Task: estimate the HSE06+D3(BJ)//r2SCAN+rVV10 result for an adsorbed Na monomer on fully Cl-capped Si(111) (one Cl per topmost Si) (remark: the same calculation in r2SCAN+rVV10 missed its lab check on metal adatoms; the program warned about an electronic state; may depend on the cell and k-mesh).
Answer: adatom binding energy relative to the free atom (negative = bound) -2.031 eV

Q: What does PBEsol give for a single Pt adatom on the Ag(110) surface (remark: the same calculation in r2SCAN+rVV10 missed its lab check on metal adatoms; the adatom is metastable, as it's lower once it enters or rearranges the surface)?
A: The adatom binding energy relative to the free atom (negative = bound) is -5.323 eV.

Q: What does r2SCAN+rVV10 give for a single Ni adatom on Cu(110) (remark: this method missed its lab check on metal adatoms)?
A: The adatom binding energy relative to the free atom (negative = bound) is -3.804 eV.

Q: What does rev-vdW-DF2 give for a single Ge adatom on bare InAs(110) (remark: not checked against measurements)?
A: The adatom binding energy relative to the free atom (negative = bound) is -2.626 eV.

Task: estimate the r2SCAN+rVV10 result for a single Fe adatom on the Pt(111) surface (remark: this method missed its lab check on metal adatoms; the program warned about an electronic state).
Answer: adatom binding energy relative to the free atom (negative = bound) -4.682 eV

Q: What does RPBE give for an isolated W adatom on 2 ML of pseudomorphic Ag on Mo(110) (remark: the same calculation in r2SCAN+rVV10 missed its lab check on metal adatoms; a lower site may have been missed; the adatom is metastable, as it's lower once it enters or rearranges the surface; the added element's arrangement is assumed)?
A: The adatom binding energy relative to the free atom (negative = bound) is -2.211 eV.

Q: What does r2SCAN+rVV10 give for a single Y adatom on the Ru(0001) surface (remark: this method missed its lab check on metal adatoms)?
A: The adatom binding energy relative to the free atom (negative = bound) is -6.172 eV.

Task: estimate the r2SCAN+rVV10 result for an isolated Ti adatom on Rh(111) under 3% biaxial tensile strain (remark: this method missed its lab check on metal adatoms; the slab's magnetism may be an artefact).
Answer: adatom binding energy relative to the free atom (negative = bound) -6.344 eV

Q: What does r2SCAN+rVV10 give for a single Ti adatom on monolayer MoSe2 (remark: this method missed its lab check on metal adatoms; the program warned about an electronic state)?
A: The adatom binding energy relative to the free atom (negative = bound) is -1.967 eV.

Q: What does r2SCAN+rVV10 give for an adsorbed Ta monomer on compressively strained Au(111) (1.5%, biaxial) (remark: this method missed its lab check on metal adatoms; the adatom is metastable, as it's lower once it enters or rearranges the surface)?
A: The adatom binding energy relative to the free atom (negative = bound) is -4.302 eV.

Task: estimate the r2SCAN+rVV10 result for a single Al adatom on the Mg(0001) surface (remark: this method missed its lab check on metal adatoms).
Answer: adatom binding energy relative to the free atom (negative = bound) -2.151 eV

Task: estimate the r2SCAN+rVV10 result for a single W adatom on the Ir(110) surface (remark: this method missed its lab check on metal adatoms; the program warned about an electronic state; the slab's magnetism may be an artefact).
Answer: adatom binding energy relative to the free atom (negative = bound) -7.832 eV

Task: estimate the r2SCAN+rVV10 result for a single Pd adatom on Al(111) (remark: this method missed its lab check on metal adatoms).
Answer: adatom binding energy relative to the free atom (negative = bound) -4.587 eV

Q: What does rev-vdW-DF2 give for a single platinum adatom supported on monolayer ZrS2 in the 1T phase (remark: the same calculation in r2SCAN+rVV10 missed its lab check on metal adatoms)?
A: The adatom binding energy relative to the free atom (negative = bound) is -4.950 eV.

Task: estimate the r2SCAN+rVV10 result for a single H adatom on uncoated MgO(100) (remark: not checked against measurements).
Answer: adatom binding energy relative to the free atom (negative = bound) -0.587 eV

Q: What does PBEsol give for a single oxygen adatom supported on monolayer PtSe2 in the 1T phase (remark: not checked against measurements)?
A: The adatom binding energy relative to the free atom (negative = bound) is -3.566 eV.

Q: What does RPBE give for a single Bi adatom on bare tetragonal W2N(001), of the β-Mo2N type (remark: the same calculation in r2SCAN+rVV10 missed its lab check on metal adatoms; the surface is metastable, as it has a lower form)?
A: The adatom binding energy relative to the free atom (negative = bound) is -3.765 eV.

Q: What does r2SCAN+rVV10 give for a single Ir adatom on monolayer 1T-SnS2 (remark: this method missed its lab check on metal adatoms)?
A: The adatom binding energy relative to the free atom (negative = bound) is -5.677 eV.

Task: estimate the r2SCAN+rVV10 result for a single O adatom on the W(211) surface (remark: not checked against measurements; the program warned about an electronic state; the slab's magnetism may be an artefact).
Answer: adatom binding energy relative to the free atom (negative = bound) -7.631 eV

Task: estimate the PBEsol result for a single Si adatom on the Pd(111) surface (remark: not checked against measurements).
Answer: adatom binding energy relative to the free atom (negative = bound) -6.478 eV

Q: What does r2SCAN+rVV10 give for a single Ti atom on pristine α-Al2O3(0001) (remark: this method missed its lab check on metal adatoms)?
A: The adatom binding energy relative to the free atom (negative = bound) is -3.371 eV.

Q: What does r2SCAN+rVV10 give for a single Au adatom on uncoated TaC(100) (remark: this method missed its lab check on metal adatoms)?
A: The adatom binding energy relative to the free atom (negative = bound) is -2.892 eV.

Q: What does RPBE give for a single Mg adatom on the Os(0001) surface (remark: the same calculation in r2SCAN+rVV10 missed its lab check on metal adatoms)?
A: The adatom binding energy relative to the free atom (negative = bound) is -2.120 eV.

Task: estimate the r2SCAN+rVV10 result for a single Pt atom adsorbed on bare Ge(100) in the p(2×2) asymmetric-dimer reconstruction (remark: this method missed its lab check on metal adatoms; a lower site may have been missed; the adatom is metastable, as it's lower once it enters or rearranges the surface).
Answer: adatom binding energy relative to the free atom (negative = bound) -5.140 eV

Task: estimate the rev-vdW-DF2 result for a single Pt adatom on bare RuO2(110) (remark: the same calculation in r2SCAN+rVV10 missed its lab check on metal adatoms).
Answer: adatom binding energy relative to the free atom (negative = bound) -3.536 eV

Q: What does rev-vdW-DF2 give for a lone Pt adatom on biaxially stretched graphene (3% tensile strain) (remark: the same calculation in r2SCAN+rVV10 missed its lab check on metal adatoms)?
A: The adatom binding energy relative to the free atom (negative = bound) is -2.080 eV.

Q: What does r2SCAN+rVV10 give for a single Al adatom on monolayer 1T-HfSe2 (remark: this method missed its lab check on metal adatoms; may depend on the cell and k-mesh)?
A: The adatom binding energy relative to the free atom (negative = bound) is -2.302 eV.

Task: estimate the PBEsol result for a single Al adatom on Ti(0001) under 3% of biaxial tension (remark: the same calculation in r2SCAN+rVV10 missed its lab check on metal adatoms; the program warned about an electronic state).
Answer: adatom binding energy relative to the free atom (negative = bound) -3.825 eV

Q: What does rev-vdW-DF2 give for a single Na adatom on bare InP(110) (remark: the same calculation in r2SCAN+rVV10 missed its lab check on metal adatoms)?
A: The adatom binding energy relative to the free atom (negative = bound) is -1.545 eV.

Task: estimate the r2SCAN+rVV10 result for a single Na adatom on Hf(0001) (remark: this method missed its lab check on metal adatoms; the slab's magnetism may be an artefact).
Answer: adatom binding energy relative to the free atom (negative = bound) -2.087 eV

Q: What does rev-vdW-DF2 give for an isolated Os adatom on single-layer WSe2 (remark: the same calculation in r2SCAN+rVV10 missed its lab check on metal adatoms; the adatom is metastable, as it's lower once it enters or rearranges the surface)?
A: The adatom binding energy relative to the free atom (negative = bound) is -2.355 eV.

Task: estimate the r2SCAN+rVV10 result for an isolated H adatom on siloxane-terminated α-quartz SiO2(0001) (remark: not checked against measurements).
Answer: adatom binding energy relative to the free atom (negative = bound) -0.049 eV